Simulation summary

Crystal & Symmetry & System & expt. & Theory & Remark & Result \\
\hline
InGaSTe & Pmn2$_1$, orthorhombic & ε_[100] = +3%, uniaxial & - & revPBE+D3(BJ) & - & harmonic mean of the directional hole effective masses 0.408 m0 \\
Pb2ZrTiO6 & P4mm & -3% uniaxial strain along [110] & - & DFT-PBE & - & harmonic mean of the directional hole effective masses 0.604 m0; E$_{strain}$ 3.426 meV per atom; uniaxial normal stress (compression negative) -2.920 GPa \\
TlCl & Cmcm & - & TlCl (CsCl structure, Pm-3m): hole mass = 0.58 m_e (along parallel, polaron mass, X point) & GLLB-SC & - & harmonic mean of the directional hole effective masses 0.530 m0 \\
Cd$_2$MgSSe$_2$ & I$\bar{4}$m2, tetragonal & - & - & DFT-PBE & - & harmonic mean of the directional hole effective masses 0.324 m0; Hill-averaged shear modulus G$_H$ 16.10 GPa; Young's modulus E in the Hill approximation 43.39 GPa; elastic stiffness coefficient c$_{11}$ 74.58 GPa; elastic stiffness coefficient c$_{12}$ 27.20 GPa \\
InAlS$_3$ & Cm, monoclinic & ε_[010] = -1%, uniaxial & - & PBE+D3(BJ) & doubtful & harmonic mean of the directional hole effective masses 0.638 m0 \\
Zr2SnTiO8 & I-42m & - & - & DFT-r2SCAN & doubtful & harmonic mean of the directional hole effective masses 1.997 m0 \\
TiNiSi & F-43m & - & - & DFT-PBEsol & - & harmonic mean of the directional hole effective masses 1.139 m0 \\
YGaSc$_2$Al$_2$N$_6$ & C2, monoclinic & - & - & DFT-PBEsol & - & harmonic mean of the directional hole effective masses 0.644 m0 \\
InGa$_3$Se$_3$S & P3m1, trigonal & ε$_{biax}$ = -1.2% in the (0001) plane & - & PBE+D3(BJ) & - & harmonic mean of the directional hole effective masses 0.271 m0; E$_{strain}$ 2.434 meV per atom; average in-plane normal stress (+ tensile, − compressive) -1.327 GPa \\
CsCu$_2$Cl$_3$ & Cmcm, orthorhombic & - & - & WC & doubtful: it relaxed to a cell whose proportions differ from the given one's by over 8% & harmonic mean of the directional hole effective masses 2.858 m0 \\
ordered AlAs$_{0.5}$Sb$_{0.5}$ & R3m, rhombohedral & - & - & DFT-PBE & - & harmonic mean of the directional hole effective masses 0.182 m0; Hill-averaged shear modulus G$_H$ 33.11 GPa; Young's modulus E in the Hill approximation 82.89 GPa; elastic stiffness coefficient c$_{11}$ 104.4 GPa; elastic stiffness coefficient c$_{12}$ 32.96 GPa \\
Sr$_2$ScNbO$_6$ & P4/mmm, tetragonal & - & - & TPSS & doubtful & harmonic mean of the directional hole effective masses 1.423 m0 \\